Computed values

When Ni3In2Ge (space group P6/mmm) is calculated with r2SCAN meta-GGA, the lowest zone-centre optic mode frequency (negative when imaginary) is -32.18 cm-1. In the lab, LaAs2 (high-temperature LaAs2 type (above 750 C), C2/c) shows a density of 6.389 g/cm³ (B2/b setting, gamma = 135.16 deg, X-ray diffraction). When lanthanum diarsenide (LaAs2) (space group P21/m) is calculated with DFT (PBEsol), the mass density is 6.815 g/cm3, the mean distance to the closest neighbouring atom is 2.854 angstrom, the lattice constant a is 4.140 angstrom, the b-axis length is 4.131 angstrom, the lattice parameter c is 8.477 angstrom and the conventional unit cell angle β is 104.0 deg. When Sr3CuAg2As3 (space group R32) (-2% biaxial strain in the (10-10) plane) is calculated with DFT (PBEsol), the lowest zone-centre optic mode frequency (negative when imaginary) is 69.35 cm-1. When Rb2TiBr4Cl2 (space group I4/mmm) is calculated with HSE12s, the calculated lowest direct band-gap energy E_dir is 2.799 eV. When Ti3MoSi2Ge2 (space group Pmm2) is calculated with PET-OMAD-S (machine-learned potential), the G_H is 58.87 GPa, the Young's modulus E in the Hill approximation is 155.3 GPa, the Poisson's ratio (Voigt–Reuss–Hill average) is 0.319, the speed of sound (longitudinal, polycrystalline) is 6.027 km/s, the v_t (polycrystal) is 3.104 km/s and the θ_D from elastic constants is 419.8 K. We ran optB86b-vdW on B19 TiPt (space group Pmma) and found that its calculated VBM–CBM gap is 0.00 eV. We ran MS-PBEl on TaVMoP3 (space group Cm) and found that its D(E) averaged from about 0.2 eV below to about 0.2 eV above E_F is 0.442 states/eV per atom. We ran HSE06 hybrid DFT on HfAg5 (space group P4/mmm) (+1% biaxial strain in the (001) plane) and found that its calculated VBM–CBM gap is 0.00 eV. When Ca2Ir3As (space group R-3m) is calculated with SevenNet-l3i5 (machine-learned potential), the heat of formation is -0.45 eV atom⁻¹. We ran DFT (PBEsol) on CaMgGa3 (space group I-4m2) (remark: without LO-TO splitting) and found that its highest phonon wavenumber at q = 0 (without LO–TO splitting) is 263 cm-1. In experiments on GaP (F-43m), the cohesive energy is 3.56 eV per atom. When cubic gallium(III) phosphide is calculated with AFQMC, the energy of cohesion is 3.758 eV atom⁻¹. When CsIrTe2 (space group P63/mmc) is calculated with optB88-vdW, the θ_D from elastic constants is 190.1 K.